MAX-phase Ti2GaC, substitutional vanadium impurity at the gallium site, 1 in 8 by PBEsol => density of electronic states g(E) within roughly 0.4 eV on either side of the Fermi level 0.517 states/eV per atom, spin polarization P close to the Fermi level 7.11 %, total spin moment m_s of the cell 1.946 μB, maximum site-projected spin moment 1.409 μB
Sr3SbO6 (space group R-3, no. 148), substitutional potassium impurity at the strontium site (site 1 of 2), 1 in 12 by r²SCAN => lattice parameter a 6.055 Å, c-axis length 14.72 Å, average bond length at the dopant site (6 nearest neighbors) 2.632 Å, atomic volume change ΔΩ/Ω_0 0.839 %
WCo (10-10) surface (space group R-3m, no. 166), 5.4 Å film by PBEsol => electron work function 4.7 eV
HfSnO4 (space group P-421m, no. 113), neutral hydrogen at an interstitial site, 24-atom cell by SG4 => computed widest DOS gap near the Fermi level E_F 2.599 eV, computed highest occupied to lowest unoccupied eigenvalue gap 0.000 eV
TiSn4S5Se5, neutral S-on-Se antisite (site 5 of 5) in a sheet, 30-atom cell by TASK (remark: doubtful) => ionization potential (IP) 6.5 eV
Ta2Fe3Ga (10-10) surface (space group P63/mmc, no. 194), 12.5 Å film by r2SCAN+rVV10 => density of electronic states g(E) within roughly 0.2 eV on either side of the Fermi level 0.785 states/eV per atom, spin polarization P close to the Fermi level 33.43 %, maximum site-projected spin moment 3.002 μB
Sn2ZnO3 (space group Pmn21) by r2SCAN+D3(BJ) => cell volume per atom 18 Å^3/atom
Ti5S4 (110) surface (space group I4/m, no. 87), 6.6 Å film by HSE06 (remark: doubtful: it includes the strain energy of another functional's geometry) => surface energy σ 0.6 J/m²
NbMoRuC (space group P-6m2, no. 187), substitutional vanadium impurity at the niobium site, 1 in 8 by HSE06 => density of electronic states g(E) within roughly 0.4 eV on either side of the Fermi level 0.468 states/eV per atom
CuSiAsS (11-20) surface (space group R3m, no. 160), 7.5 Å film by r2SCAN+SOC => conduction band minimum below the vacuum level 4.7 eV
Ge7Si (space group P21/m, no. 11), neutral silicon-on-germanium antisite defect (site 5 of 7), 64-atom cell by GFN1-xTB (tight binding) => computed highest occupied to lowest unoccupied eigenvalue gap 0.020 eV
W2GeSi3 (space group P21/m), neutral W vacancy (next to 2 Ge and 8 Si), 24-atom cell, from the pure elements by PBEsol => formation enthalpy 2.8 eV